First-principles data

Ti3Ca5F16 (R-3m, no. 166) was studied in r2SCAN (remark: the magnetic order is undecided), where its maximum local magnetic moment equals 1.44 Bohr magnetons, its magnetisation μ0M equals 0.08 T and its FM stabilisation energy against the most favourable competing order equals -4 meV per magnetic atom.